Computed values

## NaCdSb [Pnma], electrons
r²SCAN+SOC results
remark: The undoped crystal's own electrons and holes change the coefficient by 10 μV/K or more up to 10¹⁹ per cm³ at 600 K and up to 10¹⁹ at 900 K, and the second set's often at heavier doping and lower temperature too. Those values hang on the gap, and on giving electrons and holes the same relaxation time. r2SCAN usually makes a gap too narrow. HSE06 gives these bands a gap of 0.43 eV
Seebeck coefficient S at T = 900 K and doping concentration 1e+18 cm⁻³: -160 uV/K
Seebeck coefficient S at T = 900 K and doping concentration 1e+19 cm⁻³: -214 uV/K
Seebeck coefficient S at T = 900 K and doping concentration 1e+20 cm⁻³: -168 uV/K
Seebeck coefficient S at T = 900 K and doping concentration 1e+21 cm⁻³: -89 uV/K

## BiSO4F [C2/m, No. 12], conduction electrons
HSE06+SOC results
Seebeck coefficient S at T = 900 K and doping concentration 1e+18 cm⁻³: -725 uV/K
Seebeck coefficient S at T = 900 K and doping concentration 1e+19 cm⁻³: -527 uV/K
Seebeck coefficient S at T = 900 K and doping concentration 1e+20 cm⁻³: -331 uV/K
Seebeck coefficient S at T = 900 K and doping concentration 1e+21 cm⁻³: -153 uV/K

## BiTl3Cl6 [P4_2/m, No. 84], p-type carriers
HSE06+SOC results
Seebeck coefficient S at T = 900 K and doping concentration 1e+18 cm⁻³: 691 uV/K
Seebeck coefficient S at T = 900 K and doping concentration 1e+19 cm⁻³: 493 uV/K
Seebeck coefficient S at T = 900 K and doping concentration 1e+20 cm⁻³: 298 uV/K
Seebeck coefficient S at T = 900 K and doping concentration 1e+21 cm⁻³: 116 uV/K

## ordered Mg0.5Hg0.25Zn0.25Se [I-42m, No. 121], p-type carriers
r²SCAN+SOC results
Seebeck coefficient S at T = 900 K and doping concentration 1e+18 cm⁻³: 719 uV/K
Seebeck coefficient S at T = 900 K and doping concentration 1e+19 cm⁻³: 521 uV/K
Seebeck coefficient S at T = 900 K and doping concentration 1e+20 cm⁻³: 326 uV/K
Seebeck coefficient S at T = 900 K and doping concentration 1e+21 cm⁻³: 155 uV/K

## Y2Se3 (yttrium(III) selenide) [Fddd, No. 70], p-type carriers
r²SCAN+SOC results
Seebeck coefficient S at T = 900 K and doping concentration 1e+18 cm⁻³: 643 uV/K
Seebeck coefficient S at T = 900 K and doping concentration 1e+19 cm⁻³: 445 uV/K
Seebeck coefficient S at T = 900 K and doping concentration 1e+20 cm⁻³: 252 uV/K
Seebeck coefficient S at T = 900 K and doping concentration 1e+21 cm⁻³: 91 uV/K

## Ba2P7Br [P21/m], holes
r²SCAN+SOC results
Seebeck coefficient S at T = 900 K and doping concentration 1e+18 cm⁻³: 689 uV/K
Seebeck coefficient S at T = 900 K and doping concentration 1e+19 cm⁻³: 491 uV/K
Seebeck coefficient S at T = 900 K and doping concentration 1e+20 cm⁻³: 294 uV/K
Seebeck coefficient S at T = 900 K and doping concentration 1e+21 cm⁻³: 105 uV/K

## GaScZnO4 [R3m, No. 160], p-type carriers
HSE06+SOC results
Seebeck coefficient S at T = 900 K and doping concentration 1e+18 cm⁻³: 824 uV/K
Seebeck coefficient S at T = 900 K and doping concentration 1e+19 cm⁻³: 626 uV/K
Seebeck coefficient S at T = 900 K and doping concentration 1e+20 cm⁻³: 428 uV/K
Seebeck coefficient S at T = 900 K and doping concentration 1e+21 cm⁻³: 236 uV/K

## Sr6N2Te3 [I4/mmm], electrons
HSE06+SOC results
Seebeck coefficient S at T = 900 K and doping concentration 1e+18 cm⁻³: -641 uV/K
Seebeck coefficient S at T = 900 K and doping concentration 1e+19 cm⁻³: -443 uV/K
Seebeck coefficient S at T = 900 K and doping concentration 1e+20 cm⁻³: -248 uV/K
Seebeck coefficient S at T = 900 K and doping concentration 1e+21 cm⁻³: -74 uV/K

## V4Ca6BaO17 [R-3m, No. 166], p-type carriers
r²SCAN+SOC results
remark: The holes are so heavy that they may hop rather than move in bands, which the calculation assumes
Seebeck coefficient S at T = 900 K and doping concentration 1e+18 cm⁻³: 794 uV/K
Seebeck coefficient S at T = 900 K and doping concentration 1e+19 cm⁻³: 595 uV/K
Seebeck coefficient S at T = 900 K and doping concentration 1e+20 cm⁻³: 396 uV/K
Seebeck coefficient S at T = 900 K and doping concentration 1e+21 cm⁻³: 192 uV/K

## HfZnPN [R-3m], holes
HSE06+SOC results
Seebeck coefficient S at T = 900 K and doping concentration 1e+18 cm⁻³: 329 uV/K
Seebeck coefficient S at T = 900 K and doping concentration 1e+19 cm⁻³: 396 uV/K
Seebeck coefficient S at T = 900 K and doping concentration 1e+20 cm⁻³: 215 uV/K
Seebeck coefficient S at T = 900 K and doping concentration 1e+21 cm⁻³: 56 uV/K

## CsBa2Nb3O10 [P4/mmm], holes
HSE06+SOC results
Seebeck coefficient S at T = 900 K and doping concentration 1e+18 cm⁻³: 754 uV/K
Seebeck coefficient S at T = 900 K and doping concentration 1e+19 cm⁻³: 555 uV/K
Seebeck coefficient S at T = 900 K and doping concentration 1e+20 cm⁻³: 359 uV/K
Seebeck coefficient S at T = 900 K and doping concentration 1e+21 cm⁻³: 180 uV/K

## BiGaO3 [Pcca], holes
HSE06+SOC results
Seebeck coefficient S at T = 900 K and doping concentration 1e+18 cm⁻³: 780 uV/K
Seebeck coefficient S at T = 900 K and doping concentration 1e+19 cm⁻³: 581 uV/K
Seebeck coefficient S at T = 900 K and doping concentration 1e+20 cm⁻³: 384 uV/K
Seebeck coefficient S at T = 900 K and doping concentration 1e+21 cm⁻³: 192 uV/K

## K2Ca(CO3)2 [R-3m], electrons
HSE06+SOC results
Seebeck coefficient S at T = 900 K and doping concentration 1e+18 cm⁻³: -613 uV/K
Seebeck coefficient S at T = 900 K and doping concentration 1e+19 cm⁻³: -416 uV/K
Seebeck coefficient S at T = 900 K and doping concentration 1e+20 cm⁻³: -230 uV/K
Seebeck coefficient S at T = 900 K and doping concentration 1e+21 cm⁻³: -104 uV/K

## W7MoSe16 [P-6m2], electrons
HSE06+SOC results
Seebeck coefficient S at T = 900 K and doping concentration 1e+18 cm⁻³: -718 uV/K
Seebeck coefficient S at T = 900 K and doping concentration 1e+19 cm⁻³: -521 uV/K
Seebeck coefficient S at T = 900 K and doping concentration 1e+20 cm⁻³: -326 uV/K
Seebeck coefficient S at T = 900 K and doping concentration 1e+21 cm⁻³: -148 uV/K

## La4As2O4S5 [P1, No. 1], conduction electrons
r²SCAN+SOC results
Seebeck coefficient S at T = 900 K and doping concentration 1e+18 cm⁻³: -750 uV/K
Seebeck coefficient S at T = 900 K and doping concentration 1e+19 cm⁻³: -551 uV/K
Seebeck coefficient S at T = 900 K and doping concentration 1e+20 cm⁻³: -353 uV/K
Seebeck coefficient S at T = 900 K and doping concentration 1e+21 cm⁻³: -152 uV/K

## AgYSe2 [P-42_1m, No. 113], p-type carriers
r²SCAN+SOC results
Seebeck coefficient S at T = 900 K and doping concentration 1e+18 cm⁻³: 590 uV/K
Seebeck coefficient S at T = 900 K and doping concentration 1e+19 cm⁻³: 394 uV/K
Seebeck coefficient S at T = 900 K and doping concentration 1e+20 cm⁻³: 216 uV/K
Seebeck coefficient S at T = 900 K and doping concentration 1e+21 cm⁻³: 136 uV/K

## SrBiSbO6 [P-31c], electrons
HSE06+SOC results
Seebeck coefficient S at T = 900 K and doping concentration 1e+18 cm⁻³: -550 uV/K
Seebeck coefficient S at T = 900 K and doping concentration 1e+19 cm⁻³: -353 uV/K
Seebeck coefficient S at T = 900 K and doping concentration 1e+20 cm⁻³: -171 uV/K

## Sr5BaTe6 [C2/m, No. 12], p-type carriers
r²SCAN+SOC results
Seebeck coefficient S at T = 900 K and doping concentration 1e+18 cm⁻³: 620 uV/K
Seebeck coefficient S at T = 900 K and doping concentration 1e+19 cm⁻³: 423 uV/K
Seebeck coefficient S at T = 900 K and doping concentration 1e+20 cm⁻³: 232 uV/K
Seebeck coefficient S at T = 900 K and doping concentration 1e+21 cm⁻³: 83 uV/K

## Au2BaGeSeS3 [P1, No. 1], p-type carriers
r²SCAN+SOC results
remark: The undoped crystal's own electrons and holes change the coefficient by 10 μV/K or more up to 10¹⁸ per cm³ at 900 K, and the second set's often at heavier doping and lower temperature too. Those values hang on the gap, and on giving electrons and holes the same relaxation time. r2SCAN usually makes a gap too narrow. HSE06 gives these bands a gap of 1.44 eV
Seebeck coefficient S at T = 900 K and doping concentration 1e+18 cm⁻³: 549 uV/K
Seebeck coefficient S at T = 900 K and doping concentration 1e+19 cm⁻³: 378 uV/K
Seebeck coefficient S at T = 900 K and doping concentration 1e+20 cm⁻³: 189 uV/K
Seebeck coefficient S at T = 900 K and doping concentration 1e+21 cm⁻³: 55 uV/K

## BiSb3Te6 [R-3m], electrons
r²SCAN+SOC results
remark: The undoped crystal's own electrons and holes change the coefficient by 10 μV/K or more up to 10¹⁹ per cm³ at 300 K, up to 10¹⁹ at 600 K and up to 10²⁰ at 900 K, and the second set's often at heavier doping and lower temperature too. Those values, of which some even have their sign reversed, hang on the gap, and on giving electrons and holes the same relaxation time. r2SCAN usually makes a gap too narrow. HSE06 gives these bands a gap of 0.14 eV
Seebeck coefficient S at T = 900 K and doping concentration 1e+18 cm⁻³: 39 uV/K
Seebeck coefficient S at T = 900 K and doping concentration 1e+19 cm⁻³: 17 uV/K
Seebeck coefficient S at T = 900 K and doping concentration 1e+20 cm⁻³: -100 uV/K
Seebeck coefficient S at T = 900 K and doping concentration 1e+21 cm⁻³: -81 uV/K

## TlHCO2 (thallium formate) [Pnna, No. 52], p-type carriers
HSE06+SOC results
Seebeck coefficient S at T = 900 K and doping concentration 1e+18 cm⁻³: 707 uV/K
Seebeck coefficient S at T = 900 K and doping concentration 1e+19 cm⁻³: 508 uV/K
Seebeck coefficient S at T = 900 K and doping concentration 1e+20 cm⁻³: 311 uV/K
Seebeck coefficient S at T = 900 K and doping concentration 1e+21 cm⁻³: 126 uV/K

## NaMgH3 [Pnma], electrons
HSE06+SOC results
Seebeck coefficient S at T = 900 K and doping concentration 1e+18 cm⁻³: -640 uV/K
Seebeck coefficient S at T = 900 K and doping concentration 1e+19 cm⁻³: -444 uV/K
Seebeck coefficient S at T = 900 K and doping concentration 1e+20 cm⁻³: -265 uV/K
Seebeck coefficient S at T = 900 K and doping concentration 1e+21 cm⁻³: -146 uV/K

## Nb2BaO4 [Pbcm, No. 57], p-type carriers
r²SCAN+SOC results
remark: The undoped crystal's own electrons and holes change the coefficient by 10 μV/K or more up to 10¹⁸ per cm³ at 900 K, and the second set's often at heavier doping and lower temperature too. Those values hang on the gap, and on giving electrons and holes the same relaxation time. r2SCAN usually makes a gap too narrow. HSE06 gives these bands a gap of 1.46 eV
Seebeck coefficient S at T = 900 K and doping concentration 1e+18 cm⁻³: 447 uV/K
Seebeck coefficient S at T = 900 K and doping concentration 1e+19 cm⁻³: 379 uV/K
Seebeck coefficient S at T = 900 K and doping concentration 1e+20 cm⁻³: 196 uV/K
Seebeck coefficient S at T = 900 K and doping concentration 1e+21 cm⁻³: 80 uV/K

## CuDyGe [P6_3mc, No. 186], conduction electrons
HSE06 results
Seebeck coefficient S at T = 900 K and doping concentration 1e+18 cm⁻³: -35 uV/K
Seebeck coefficient S at T = 900 K and doping concentration 1e+19 cm⁻³: -36 uV/K
Seebeck coefficient S at T = 900 K and doping concentration 1e+20 cm⁻³: -37 uV/K
Seebeck coefficient S at T = 900 K and doping concentration 1e+21 cm⁻³: -41 uV/K

## ZnWN2 [P63/mmc], electrons
r²SCAN+SOC results
remark: The undoped crystal's own electrons and holes change the coefficient by 10 μV/K or more up to 10¹⁸ per cm³ at 600 K and up to 10¹⁹ at 900 K, and the second set's often at heavier doping and lower temperature too. Those values hang on the gap, and on giving electrons and holes the same relaxation time. r2SCAN usually makes a gap too narrow. HSE06 gives these bands a gap of 0.95 eV
Seebeck coefficient S at T = 900 K and doping concentration 1e+18 cm⁻³: -143 uV/K
Seebeck coefficient S at T = 900 K and doping concentration 1e+19 cm⁻³: -330 uV/K
Seebeck coefficient S at T = 900 K and doping concentration 1e+20 cm⁻³: -304 uV/K
Seebeck coefficient S at T = 900 K and doping concentration 1e+21 cm⁻³: -132 uV/K

## K4ZnP2 [R-3m], electrons
r²SCAN+SOC results
Seebeck coefficient S at T = 900 K and doping concentration 1e+18 cm⁻³: -487 uV/K
Seebeck coefficient S at T = 900 K and doping concentration 1e+19 cm⁻³: -292 uV/K
Seebeck coefficient S at T = 900 K and doping concentration 1e+20 cm⁻³: -125 uV/K

## TiCuAgTe3 [C2/m, No. 12], conduction electrons
r²SCAN+SOC results
remark: The undoped crystal's own electrons and holes change the coefficient by 10 μV/K or more up to 10¹⁹ per cm³ at 300 K, up to 10²⁰ at 600 K and up to 10²¹ at 900 K, and the second set's often at heavier doping and lower temperature too. Those values, of which some even have their sign reversed, hang on the gap, and on giving electrons and holes the same relaxation time. r2SCAN usually makes a gap too narrow. HSE06 gives these bands a gap of 0.46 eV
Seebeck coefficient S at T = 900 K and doping concentration 1e+18 cm⁻³: 39 uV/K
Seebeck coefficient S at T = 900 K and doping concentration 1e+19 cm⁻³: 35 uV/K
Seebeck coefficient S at T = 900 K and doping concentration 1e+20 cm⁻³: -12 uV/K
Seebeck coefficient S at T = 900 K and doping concentration 1e+21 cm⁻³: -83 uV/K

## Sr2Ta2O7 [Fd-3m], holes
r²SCAN+SOC results
Seebeck coefficient S at T = 900 K and doping concentration 1e+18 cm⁻³: 799 uV/K
Seebeck coefficient S at T = 900 K and doping concentration 1e+19 cm⁻³: 601 uV/K
Seebeck coefficient S at T = 900 K and doping concentration 1e+20 cm⁻³: 403 uV/K
Seebeck coefficient S at T = 900 K and doping concentration 1e+21 cm⁻³: 207 uV/K

## ZnCaSrAs2 [Cmc2_1, No. 36], conduction electrons
r²SCAN+SOC results
remark: The undoped crystal's own electrons and holes change the coefficient by 10 μV/K or more up to 10¹⁸ per cm³ at 900 K, and the second set's often at heavier doping and lower temperature too. Those values hang on the gap, and on giving electrons and holes the same relaxation time. r2SCAN usually makes a gap too narrow. HSE06 gives these bands a gap of 1.24 eV
Seebeck coefficient S at T = 900 K and doping concentration 1e+18 cm⁻³: -544 uV/K
Seebeck coefficient S at T = 900 K and doping concentration 1e+19 cm⁻³: -359 uV/K
Seebeck coefficient S at T = 900 K and doping concentration 1e+20 cm⁻³: -177 uV/K
Seebeck coefficient S at T = 900 K and doping concentration 1e+21 cm⁻³: -70 uV/K

## ZrAl3-type Pd3Tl [I4/mmm], electrons
r²SCAN+SOC results
remark: The undoped crystal's own electrons and holes change the coefficient by 10 μV/K or more up to 10²¹ per cm³ at 300 K, up to 10²¹ at 600 K and up to 10²¹ at 900 K, and the second set's often at heavier doping and lower temperature too. Those values, of which some even have their sign reversed, hang on the overlap, and on giving electrons and holes the same relaxation time
Seebeck coefficient S at T = 900 K and doping concentration 1e+18 cm⁻³: -12 uV/K
Seebeck coefficient S at T = 900 K and doping concentration 1e+19 cm⁻³: -12 uV/K
Seebeck coefficient S at T = 900 K and doping concentration 1e+20 cm⁻³: -14 uV/K
Seebeck coefficient S at T = 900 K and doping concentration 1e+21 cm⁻³: -31 uV/K

## Ga2Te2S [Imm2], holes
r²SCAN+SOC results
Seebeck coefficient S at T = 900 K and doping concentration 1e+18 cm⁻³: 693 uV/K
Seebeck coefficient S at T = 900 K and doping concentration 1e+19 cm⁻³: 496 uV/K
Seebeck coefficient S at T = 900 K and doping concentration 1e+20 cm⁻³: 307 uV/K
Seebeck coefficient S at T = 900 K and doping concentration 1e+21 cm⁻³: 151 uV/K

## FeSn2C6N6 [P-3, No. 147], conduction electrons
r²SCAN+SOC results
Seebeck coefficient S at T = 900 K and doping concentration 1e+18 cm⁻³: -816 uV/K
Seebeck coefficient S at T = 900 K and doping concentration 1e+19 cm⁻³: -618 uV/K
Seebeck coefficient S at T = 900 K and doping concentration 1e+20 cm⁻³: -420 uV/K
Seebeck coefficient S at T = 900 K and doping concentration 1e+21 cm⁻³: -224 uV/K